{"formula": "GaZn2LiSe4", "sg": "I-42m, tetragonal", "case": "Sn incorporated on the Ga sublattice, site fraction 1/4", "xc": "r²SCAN", "substitutional energy [eV]": 1.8}